With r2SCAN, intrinsic part, bands filled at 300 K, we obtain for ScRe<sub>2</sub>C<sub>2</sub> (space group R-3m) a SHC for spin along the spin-current direction (r2SCAN) of 230 ħ/e S/cm and a spin-Hall conductivity (SHC) at the r²SCAN level of -273 ħ/e S/cm. With r2SCAN, intrinsic part, bands filled at 300 K, we obtain for TiTa<sub>10</sub>Nb<sub>3</sub>C<sub>7</sub> (space group P3m1) (remark: two meshes differ by 37) a SHC for spin along the spin-current direction (r2SCAN) of 42 ħ/e S/cm. With r2SCAN, intrinsic part, bands filled at 300 K, we obtain for Hf<sub>6</sub>CN<sub>3</sub> (space group Pm) a SHC for spin along the spin-current direction (r2SCAN) of 71 ħ/e S/cm and a spin-Hall conductivity (SHC) at the r²SCAN level of -264 ħ/e S/cm. With r2SCAN, intrinsic part, bands filled at 300 K, we obtain for HfBi (space group Cmcm) a SHC for spin along the spin-current direction (r2SCAN) of 163 ħ/e S/cm and a spin-Hall conductivity (SHC) at the r²SCAN level of -287 ħ/e S/cm.